First-principles data

crystal & case & method & remark & result \\
\hline
solid Ru(C5H4F)2 (C5H4F has SMILES Fc1cc[cH-]c1) & P21/c molecular solid, 4 f.u. in each primitive cell, hypothetical packing borrowed from the analogous iron compound & PBE0-D4//rev-vdW-DF2 & the same calculation in rev-vdW-DF2 missed its lab check on differences between like compounds & electronic energy change on sublimation (no vibrational terms) 85.2 kJ/mol; subl. enthalpy (298 K) 79.4 kJ/mol; D4 contribution to ΔE_sub (static) 87.3 kJ/mol \\
HgBr2 in the solid state & molecular crystal, space group Cmc21, 2 formula units per primitive cell & rev-vdW-DF2 & this method missed its lab check on differences between like compounds; this functional's sublimation energies depend on the pseudopotentials & electronic energy change on sublimation (no vibrational terms) 83.1 kJ/mol; subl. enthalpy (298 K) 79.5 kJ/mol; energy required to separate the crystal into isolated molecules frozen at their crystal geometry 97.2 kJ/mol; negative of the intramolecular strain energy in the crystal -14.1 kJ/mol \\
sublimation of 1/4 Ta4F20(s) to TaF5(g) & molecular solid crystallizing in C2/m, primitive cell containing 1 formula unit & r²SCAN+rVV10//rev-vdW-DF2 & the same calculation in rev-vdW-DF2 missed its lab check on differences between like compounds & electronic energy change on sublimation (no vibrational terms) 122.5 kJ/mol; subl. enthalpy (298 K) 117.8 kJ/mol \\
sublimation 1/2 Ag2(thd)2(PEt3)2(s) → AgC17H34O2P(g) & crystal of discrete molecules packed in P-1, 2 f.u. in the primitive cell & r²SCAN-D4//rev-vdW-DF2 & the same calculation in rev-vdW-DF2 missed its lab check on differences between like compounds & electronic energy change on sublimation (no vibrational terms) 139.5 kJ/mol; enthalpy of sublimation at 298 K, estimated as the static sublimation energy minus 2RT 134.5 kJ/mol \\
solid Sn(C5H10NS2)2(tBu)2 (C5H10NS2 has SMILES CC(C)N(C)C(=S)[S-]) & crystal of discrete molecules packed in P2/c, 2 f.u. in the primitive cell & r²SCAN-D4//rev-vdW-DF2 & the same calculation in rev-vdW-DF2 missed its lab check on differences between like compounds & electronic energy change on sublimation (no vibrational terms) 150.1 kJ/mol; enthalpy of sublimation at 298 K, estimated as the static sublimation energy minus 2RT 145.1 kJ/mol; D4 contribution to ΔE_sub (static) 100.8 kJ/mol \\
solid Hf(C8H11)2Cl2 (C8H11 has SMILES Cc1c[c-](C)cc1C) & C2/c molecular solid, 2 f.u. in each primitive cell, hypothetical packing borrowed from the analogous zirconium compound & r²SCAN-D4//rev-vdW-DF2 & the same calculation in rev-vdW-DF2 missed its lab check on differences between like compounds & electronic energy change on sublimation (no vibrational terms) 117.0 kJ/mol; enthalpy of sublimation at 298 K, estimated as the static sublimation energy minus 2RT 112.0 kJ/mol; D4 contribution to ΔE_sub (static) 71.2 kJ/mol \\
sublimation Ga2(C4H11N2)2(Me)4(s) → Ga2(C4H11N2)2(Me)4(g) (C4H11N2 has SMILES CC(C)(C)N[NH-]) & molecular crystal, space group Pca21, 4 formula units per primitive cell, an ordered model of a disordered crystal & PBE0-D4//rev-vdW-DF2 & the same calculation in rev-vdW-DF2 missed its lab check on differences between like compounds & electronic energy change on sublimation (no vibrational terms) 108.3 kJ/mol; enthalpy of sublimation at 298 K, estimated as the static sublimation energy minus 2RT 103.3 kJ/mol; D4 contribution to ΔE_sub (static) 124.6 kJ/mol \\
solid Fe(tmeda)(hfac)2 & crystal of discrete molecules packed in P21/c, 4 f.u. in the primitive cell & r²SCAN+rVV10//rev-vdW-DF2 & the same calculation in rev-vdW-DF2 missed its lab check on differences between like compounds & electronic energy change on sublimation (no vibrational terms) 153.1 kJ/mol; enthalpy of sublimation at 298 K, estimated as the static sublimation energy minus 2RT 148.1 kJ/mol \\
sublimation Al2(NEt2)2(tBu)2H2(s) → Al2(NEt2)2(tBu)2H2(g) & P21/c molecular solid, 2 f.u. in each primitive cell, hypothetical packing borrowed from the analogous gallium compound & PBE0-D4//rev-vdW-DF2 & the same calculation in rev-vdW-DF2 missed its lab check on differences between like compounds & electronic energy change on sublimation (no vibrational terms) 97.9 kJ/mol; enthalpy of sublimation at 298 K, estimated as the static sublimation energy minus 2RT 93.0 kJ/mol; D4 contribution to ΔE_sub (static) 109.8 kJ/mol \\
solid Al(CH2tBu)2(acac) (CH2tBu has SMILES CC(C)(C)[CH2-]) & P-1 molecular solid, 2 f.u. in each primitive cell, hypothetical packing borrowed from the analogous indium compound & PBE0-D4//rev-vdW-DF2 & the same calculation in rev-vdW-DF2 missed its lab check on differences between like compounds & electronic energy change on sublimation (no vibrational terms) 95.1 kJ/mol; enthalpy of sublimation at 298 K, estimated as the static sublimation energy minus 2RT 90.1 kJ/mol; D4 contribution to ΔE_sub (static) 106.3 kJ/mol \\
solid Ir(C6H8)(C5H4Me) (C6H8 has SMILES C1=CCCC=C1) & crystal of discrete molecules packed in P21/c, 4 f.u. in the primitive cell & r²SCAN-D4//rev-vdW-DF2 & the same calculation in rev-vdW-DF2 missed its lab check on differences between like compounds & electronic energy change on sublimation (no vibrational terms) 95.9 kJ/mol; subl. enthalpy (298 K) 90.2 kJ/mol; D4 contribution to ΔE_sub (static) 62.0 kJ/mol \\
solid Ru(C5Me5)(C6H5BN) (C6H5BN has SMILES N#CB1C=CC=C[CH-]1) & crystal of discrete molecules packed in P21/c, 4 f.u. in the primitive cell & r²SCAN-D4//rev-vdW-DF2 & the same calculation in rev-vdW-DF2 missed its lab check on differences between like compounds & electronic energy change on sublimation (no vibrational terms) 119.1 kJ/mol; enthalpy of sublimation at 298 K, estimated as the static sublimation energy minus 2RT 114.2 kJ/mol; D4 contribution to ΔE_sub (static) 65.5 kJ/mol \\